First-principles data

formula	symmetry	case	theory	remark	electron affinity (EA) [eV]
TlGeF2Br	No. 11	sheet, 3 layers	HISS+SOC	doubtful: the cell may not be fully relaxed	3.0